First-principles data

freestanding (001)-oriented Hf<sub>0.5</sub>Zr<sub>0.5</sub>O<sub>2</sub> thin film 4 cation layers thick, cut from the ferroelectric orthorhombic Pca2_1 phase, polar axis c, Hf and Zr in alternate planes, with 2 H2O taken up on each face and 1 × (H⁺ taken off on the positive face and H⁺ added on the negative face) per 26 Å² cell by one-shot HSE06 on r2SCAN+rVV10 orbitals and geometries (remark: not checked against measurements; rough, as the bare film leaves this phase) => energy change from the bare film (per cell, taking up H2O, negative if favorable) -4.830 eV
monoclinic HfO2 (P21/c), interstitial N next to interstitial N, charge -1, spin 1/2, about Ci symmetry, nucleus: Hf with 7 O at 2.09 to 2.35 Å and 2 N at 2.12 to 2.82 Å, 2.12 Å from the atom with the most spin, mean of 2 alike by HSE (remark: hardly checked against measurements for such a metal; the orbital term is left out, and may be large; the isotropic part lacks core polarization) => isotropic ¹⁷⁷Hf hyperfine coupling a 106 MHz, axial ¹⁷⁷Hf hyperfine coupling b (A∥ = a + 2b) 11.0 MHz
hcp Ru (P6<sub>3</sub>/mmc, hexagonal), Y<sub>Ru</sub> by r²SCAN (remark: the same calculation in PBEsol missed its lab check) => relaxation volume 9.9 Å³, slope of the formation energy with tensile biaxial strain in the (001) plane -234 meV/%, slope of the formation energy with tensile strain under uniaxial stress along [100] -86 meV/%
Co(CH<sub>3</sub>N(CH<sub>3</sub>)CH<sub>2</sub>CHN(CH<sub>3</sub>)CH<sub>3</sub>)Cl<sub>2</sub> on Si-terminated CoSi<sub>2</sub>(111) by r2SCAN+rVV10//rev-vdW-DF2 (remark: the same calculation in rev-vdW-DF2 missed its lab check; a bond is so stretched that an adsorbate may be little more than its pieces; some starts fell apart, so it may be short-lived) => formation energy (against Co(s), CH4(g), NH3(g), HCl(g) and H2(g)) 3.34 eV
an isolated pair of neutral Sn and Hg atoms, lowest electronic state found, relative to the separate atoms by scalar-relativistic Hartree-Fock (remark: not checked against measurements) => interaction energy (1.5 Å apart) 41.53 eV, interaction energy (1.6 Å apart) 27.46 eV, interaction energy (1.8 Å apart) 12.10 eV, interaction energy (2 Å apart) 5.320 eV, interaction energy (2.2 Å apart) 2.279 eV, interaction energy (2.4 Å apart) 0.910 eV
hydroxylated α-Al2O3(0001), with 15.3 bridging OH per nm², reaction O-AlMe(OiPr)* + O3 → O-Al(OiPr)(OOOMe)* (oxidant's insertion; following O-H* + AlMe2(OiPr) → O-AlMe(OiPr)* + CH4; the grafted Al is bonded to one O and one OH of the surface), 1.37 nm² cell by transition-state theory on RPBE//r2SCAN+rVV10 (remark: not checked against measurements; a barrierless path may exist; a higher saddle may lie on the way; a lower path may exist; its electronic state is in doubt; one determinant describes ozone poorly; the saddle covers only a later part of the step; the saddle may be that of another motion) => log10 of the rate constant of crossing the barrier in s⁻¹ (from the start of the path, 100 °C) 10.7, log10 of the rate constant of crossing the barrier in s⁻¹ (from the start of the path, 200 °C) 11.0, log10 of the rate constant of crossing the barrier in s⁻¹ (from the start of the path, 300 °C) 11.2, log10 of the rate constant of crossing the barrier in s⁻¹ (from the start of the path, 400 °C) 11.4
a-In–Ga–Zn–O with cation ratio In:Ga:Zn = 1:3:2, O atom (bonded to 2 Ga and 1 Zn; 3.09 Å from the defect) at an O vacancy (charge +2; the missing O was bonded to 1 In and 3 Ga; nearest metals Ga at 2.2 Å, In at 2.3 Å, Ga at 2.5 Å, Ga at 2.6 Å and Ga at 3.0 Å) by LAK on r2SCAN geometries (remark: such values missed their lab check; a learned potential made the glass) => quadrupole coupling C_Q of ¹⁷O 5.30 MHz
the gas-phase dissociation Al(OEt)3⁺ → Al(OEt)2 + OEt⁺ (rearranged) by ωB97M-V//ωB97X-D3(BJ) (remark: not checked against measurements) => dissociation energy at 0 K 1.91 eV
otherwise H-covered Si(001)-2×1, with one Ga atom just under the site, reaction Cl* + H* → HCl(g) (recombinative desorption) at the two atoms of one dimer (Si-Cl and Si-H), 2.36 nm² cell by HSE06-D3(BJ)//r2SCAN+rVV10 (remark: r2SCAN+rVV10 missed its lab check on barriers) => activation barrier 2.09 eV, reverse barrier (from the adsorbed products) 0.19 eV, overall barrier (largest rise from any state to a later one, desorption included) 2.14 eV
O<sub>2</sub> adsorbed on the Ir(111) surface by detailed balance with unit sticking on optB88-vdW//rev-vdW-DF2 (remark: the same calculation in rev-vdW-DF2 missed its lab check on binding energies) => log10 of the desorption rate constant in s⁻¹ (200 °C) 0.2, log10 of the desorption rate constant in s⁻¹ (300 °C) 3.0, log10 of the desorption rate constant in s⁻¹ (400 °C) 5.0
Si–O scission by 2 HF(aq) in the Si(OH)<sub>2</sub>F-OSi(OH)<sub>3</sub> cluster representing SiO<sub>2</sub>, 3 further explicit waters, etchant at 1 mol/L, its parts already together, associative path by ωB97M-V/C-PCM//B3LYP-D4 (remark: this method missed its lab check) => Gibbs energy of the reactant complex relative to the separated reactants (25 °C) 31.2 kJ/mol, Gibbs energy of the first transition state relative to the separated reactants (Si-F forms and H transfer, 25 °C) 47.9 kJ/mol, Gibbs energy of the first intermediate relative to the separated reactants (adduct, 25 °C) 31.6 kJ/mol, Gibbs energy of the second transition state relative to the separated reactants (H transfer, 25 °C) 49.7 kJ/mol, Gibbs energy of the second intermediate relative to the separated reactants (adduct, 25 °C) 46.6 kJ/mol, Gibbs energy of the product complex relative to the separated reactants (25 °C) 12.9 kJ/mol
one bismuth atom on free-standing monolayer 1H-TaS<sub>2</sub> with oxygen in place of one sulfur of the upper face, at the transition state for passing through by rev-vdW-DF2 => height above the sheet's mid-plane -1.22 Å, Bader charge of Bi 0.90 e, Hirshfeld moment of Bi 0.00 μB, net spin moment 0 μB, shortest Bi-S distance 2.50 Å, shortest Bi-Ta distance 2.94 Å
isolated system of one neutral rubidium atom and one neutral palladium atom, lowest electronic state found, head-on collision, by centre-of-mass energy by scalar-relativistic r2SCAN (remark: not checked against measurements) => distance of closest approach (at 1000 eV) 0.665 Å, distance of closest approach (at 3000 eV) 0.4715 Å
amorphous In-Zn-O with In:Zn = 2:1, In atom (neighbours O at 2.06, 2.10, 2.11, 2.12 and 2.17 Å; nearest metal Zn at 3.05 Å; 4.15 Å from the defect) at an O vacancy holding two H (charge +1; as two H on metals; the missing O was bonded to 3 In and 1 Zn; nearest metals In at 2.2 Å, In at 2.2 Å, In at 2.5 Å, Zn at 2.6 Å and In at 3.3 Å) by r²SCAN (remark: a learned potential made the glass; the structure isn't a minimum in HSE06; this form is never the stable one in HSE06) => net s spin on the atom (in its PAW sphere) -0.002 electrons, net p spin on the atom (in its PAW sphere) -0.001 electrons, net d spin on the atom (in its PAW sphere) 0.002 electrons
freestanding (001)-oriented ZrO<sub>2</sub> thin film 6 cation layers thick, cut from the ferroelectric orthorhombic Pca2_1 phase, polar axis c, 1×2 cell, with 3 × (OH⁻ added on the positive face and H⁺ added on the negative face) per 53 Å² cell by HSE06 on r2SCAN+rVV10 geometries (remark: not checked against measurements) => energy of the crystal that it was cut from relative to the bulk monoclinic (P21/c) phase 62.7 meV per cation
amorphous SiCN:H dielectric whose H atomic fraction is 39% (represented by Si<sub>36</sub>N<sub>22</sub>C<sub>28</sub>H<sub>54</sub>), reaction Si-H + H2O → Si-OH + H2 of one molecule with one Si-H bond, at one 1.48 Å bond picked for a low product, with the attacked Si bonded to 2 H, 1 N and 1 C, and the leaving H to 1 Si by transition-state theory on r2SCAN+rVV10 (remark: not checked against measurements; the glass is a bond-switching model; may be several orders of magnitude too high; no tunnelling or back reaction) => log10 of the rate constant in s⁻¹ (once the molecule is beside the bond, 25 °C) -14.9, log10 of the rate per bond in s⁻¹ (in equilibrium with the gas at 1 bar, 25 °C) -15.1
amorphous SiO2, reaction Si-O + HBr → Si-Br + H-O of one molecule with one Si-O bond, at the bond with the lowest transition state found by r2SCAN on r2SCAN+rVV10 geometries (remark: barely checked against measurements; a learned potential made the glass; probably about 0.2 eV too low, to judge by coupled cluster on molecules) => activation barrier (from the molecule's lowest state beside the bond) 0.89 eV
zinc blende GeSi (F-43m, cubic), Mn<sub>Ge</sub>, ordered model, neutral, 3 unpaired electrons, 1e20 defects/cm³ by r2SCAN + T-matrix and Boltzmann transport (remark: this method missed its lab check; leaves out scattering by the defect's spin or reorientation; rough, as its electronic state depends on the k-points; the real, disordered material conducts heat much less well) => mean phonon-defect scattering rate from the mass change alone (0.5 THz) 0.00057 ns⁻¹, mean phonon-defect scattering rate from the mass change alone (1 THz) 0.0096 ns⁻¹, mean phonon-defect scattering rate from the mass change alone (1.5 THz) 0.055 ns⁻¹, mean phonon-defect scattering rate from the mass change alone (2 THz) 0.22 ns⁻¹, mean phonon-defect scattering rate from the mass change alone (3 THz) 2.9 ns⁻¹, mean phonon-defect scattering rate from the mass change alone (4 THz) 7.5 ns⁻¹
solid phase of Mn(CO)₅Cl, molecular solid crystallizing in Pnma with 4 formula units in the primitive cell by PBE0-D4//rev-vdW-DF2 (remark: the same calculation in rev-vdW-DF2 missed its lab check on differences between like compounds) => static sublimation energy (no vibrations) 87.9 kJ/mol, sublimation enthalpy at 298 K 82.9 kJ/mol, D4 dispersion part of the static sublimation energy 79.2 kJ/mol
otherwise Cl-saturated Si(001)(2×1), reaction GeH3CH3(g) → GeH2CH3* + H* (dissociative adsorption) at the two atoms of one dimer (bare Si and bare Si), 2.36 nm² cell by r2SCAN+rVV10 => Ge-Si distance at the transition state (a bond that the reaction forms) 3.06 Å, H-Si distance at the transition state (a bond that the reaction forms) 1.55 Å, Ge-H distance at the transition state (a bond that the reaction breaks) 1.93 Å, lower bound on the transition state's imaginary frequency 176 cm-1
a-In–Ga–Zn–O with cation ratio In:Ga:Zn = 5:1:6, O atom (bonded to 1 In and 2 Zn; 3.63 Å from the defect) at an O vacancy holding one H (charge -1; as H on metal; the missing O was bonded to 4 In; nearest metals In at 1.7 Å, In at 2.2 Å, In at 2.3 Å, In at 2.6 Å and In at 3.7 Å) by r²SCAN (remark: not checked against measurements; a learned potential made the glass; it may ionize in a larger cell; metals trap two of the electrons, and in HSE06 such forms are almost never as stable as charge +1; without the cell's charged background, about 0.2 eV higher per unit of positive charge; with the core hole its sign may differ) => initial-state O 1s binding-energy shift (relative to its element's mean in the defect-free film) -0.09 eV, initial-state O 1s binding-energy shift (relative to the same atom without the defect) 0.15 eV
C2H6 adsorbed on bare RuAl(110), coverage 1.00 per nm², intact by r2SCAN+rVV10 (remark: this method missed its lab check) => adsorption energy (negative if bound) -0.45 eV
an isolated pair of neutral Kr and Pb atoms, lowest electronic state found, classical scattering by the repulsive part of the potential, Pb striking Kr at rest, by laboratory energy by scalar-relativistic r2SCAN (remark: not checked against measurements) => nuclear stopping cross section (at 347 eV) 802 eV Å², nuclear stopping cross section (at 1042 eV) 1510 eV Å², nuclear stopping cross section (at 3473 eV) 2840 eV Å², nuclear stopping cross section (at 10418 eV) 4630 eV Å²
orthorhombic Si<sub>2</sub>Zr (Cmcm, orthorhombic) by r²SCAN => bulk modulus (uniform strain with no internal relaxation) 136 GPa
bare amorphous InGaZnO4, Cl atom (bonded to Mo, and to In of the surface) of intact adsorbed MoO2Cl2, coverage 0.86 per nm² by r2SCAN+rVV10 (remark: one small patch, and a learned potential made the glass; partly dissociated, with a bond stretched by over 18%; at best metastable, as a reacted form is lower) => bond length Cl-Mo 2.66 Å, bond length Cl-In (to the surface) 2.54 Å, height above the adsorbate-free surface's top heavy atom 0.4 Å
single Co atom adsorbed on monolayer WSe<sub>2</sub> by r2SCAN+rVV10 (remark: this method missed its lab check on metal adatoms) => adsorption energy from the free atom (negative if bound) -1.706 eV
gaseous Nb(O)Me, name: methyloxoniobium by CCSD(T)//ωB97X-D3(BJ) (remark: not checked against measurements) => vertical ionization energy 7.33 eV, adiabatic ionization energy 7.31 eV, vertical electron affinity 1.04 eV
pyrite-type O<sub>2</sub>Os, r2SCAN structure by GGA-PBEsol => mean Fermi velocity 2.97 ×10⁵ m/s
nonpolar layered hexagonal AlN in which the layers are held flat and indium substitutes for 16.7% of all cations while occupying only alternate basal layers, stress-free, Al40In8N48 cell by r²SCAN (remark: not checked against measurements) => energy relative to the wurtzite phase 343.5 meV per formula unit
adsorbate-free Mo(110) against non-crystalline Si<sub>3</sub>N<sub>4</sub> with 4.3 NH<sub>2</sub> and 4.3 NH per square nanometre, initial uptake of MoOF4 after the inhibitor acetylacetone (enol) (100 Pa; a full layer wherever it stays), precursor at 10 Pa by transition-state theory on optB88-vdW//r2SCAN+rVV10 (no better than guessing on published processes) (remark: r2SCAN+rVV10 missed its lab check on sticking probabilities; first steps on ideal surfaces, not a film's selectivity; one patch of a glass that a learned potential made; the limits are for a further step that takes 1 s or no time; the slab has a lower form; this approach missed its lab check on selectivity; uptake on Mo(110) is rough) => lower limit of log10 of the uptake rate on Mo(110) over that on Si3N4 (250 °C) -1.0, lower limit of log10 of the uptake rate on Mo(110) over that on Si3N4 (400 °C) -4.0, lower limit of log10 of the uptake rate on Mo(110) over that on Si3N4 (550 °C) -5.9, upper limit of log10 of the uptake rate on Mo(110) over that on Si3N4 (250 °C) 4.6, upper limit of log10 of the uptake rate on Mo(110) over that on Si3N4 (400 °C) 3.3, upper limit of log10 of the uptake rate on Mo(110) over that on Si3N4 (550 °C) 2.5
otherwise clean Si(001)-2×1 with one C atom in the nearest top site of the same kind that isn't bonded to the site, reaction BH2* → BH* + H* (decomposition of an adsorbed fragment; the group's H moves to a surface Si atom that is three or more bonds from its site, and its B atom bonds to a surface Si atom that is bonded to its site) at the two atoms of one dimer (Si-BH2 and Si-H), 2.36 nm² cell by HSE06-D3(BJ)//r2SCAN+rVV10 (remark: not checked against measurements; the reference surface relaxed to a lower form; the surface rearranged as it relaxed) => reaction energy 0.50 eV, reaction energy (to the product, at the best site found) -0.67 eV
hexagonal B<sub>4</sub>Ir<sub>3</sub>Zr (P6<sub>3</sub>/m, hexagonal), r2SCAN structure by HSE06 + Boltzmann transport with a constant relaxation time (remark: the same calculation in r2SCAN missed its lab check on Hall coefficients for a constant mean free path; so anisotropic that a polycrystal's value can lie far from the mean) => ordinary weak-field Hall coefficient at 295 K (negative if electron-like) (field along a) -3.33 ×10⁻¹⁰ m³/C, ordinary weak-field Hall coefficient at 295 K (negative if electron-like) (field along c) 5.84 ×10⁻¹⁰ m³/C, ordinary weak-field Hall coefficient at 295 K (negative if electron-like) (averaged over directions) -0.275 ×10⁻¹⁰ m³/C